First-principles data

SrCo₃Pd₄O₁₂ [Im3̄, No. 204] by HSE06 hybrid DFT -> calculated band gap 0.0 eV
ordered K₀.₅Na₀.₅AsO₃ [C2/c, No. 15] by r2SCAN meta-GGA -> calculated band gap 3.8 eV
ordered Cs₀.₂₅Li₀.₇₅Cl [Cmcm, No. 63] by HSE06 hybrid DFT -> calculated band gap 6.8 eV
Ba₂Si [P6̄2m, No. 189] by HSE06 hybrid DFT -> calculated band gap 0.0 eV
Y₃InO [P4/nmm, No. 129] by r2SCAN meta-GGA -> calculated band gap 0.0 eV
Cs₂NaLaCl₆ [C2/m, No. 12] by HSE06 hybrid DFT -> calculated band gap 6.5 eV
La₂Ga₃Ge [Fmmm, No. 69] by r2SCAN meta-GGA -> calculated band gap 0.0 eV
Eu₂OI₂ [Ibam, No. 72] by HSE06 hybrid DFT -> calculated band gap 1.6 eV
Ca₂PbCl₆ [P3̄1m, No. 162] by HSE06 hybrid DFT -> calculated band gap 5.2 eV
MnF₂ [Fm3̄m, No. 225] by HSE06 hybrid DFT -> calculated band gap 5.3 eV; vs experiment: MnF2 (rutile, P42/mnm): band gap 9.0 eV
Rb4Y3InO8 [R-3m] by HSE06 hybrid DFT -> calculated band gap 4.3 eV
V₄SbSe₈ [I4̄m2, No. 119] by HSE06 hybrid DFT -> calculated band gap 0.0 eV
CaAsO2I [P21/m] by r2SCAN meta-GGA -> calculated band gap 3.2 eV
RbAlBr₄ [Pnma, No. 62] by HSE06 hybrid DFT -> calculated band gap 5.5 eV
Mg3AsN [P4/mbm] by HSE06 hybrid DFT -> calculated band gap 2.2 eV
CdH₂SeBr₂ [Cmc2₁, No. 36] by r²SCAN+rVV10 -> calculated band gap 3.3 eV
LaPd₂Ga₂ [P4/nmm, No. 129] by r2SCAN meta-GGA -> calculated band gap 0.0 eV
C₂₀H₂₀Cl₂CoN₄O₁₀ [P1̄, No. 2] by HSE06 hybrid DFT -> calculated band gap 3.5 eV
Tl₃TmBi₂Se₆ [C2/m, No. 12] by HSE06 hybrid DFT (remark: 4f levels left out) -> calculated band gap 1.2 eV
TcP₃ [Pnma, No. 62] by HSE06 hybrid DFT -> calculated band gap 0.9 eV
Zn₂InRuO₆ [C2/c, No. 15] by HSE06 hybrid DFT -> calculated band gap 2.4 eV
BaSc₂F₈ [C2/m, No. 12] by HSE06 hybrid DFT -> calculated band gap 8.0 eV
Mg₈Ni₂In₃ [Cmmm, No. 65] by r2SCAN meta-GGA -> calculated band gap 0.0 eV
GaH2P3O10 [P21/c] by HSE06 hybrid DFT -> calculated band gap 7.4 eV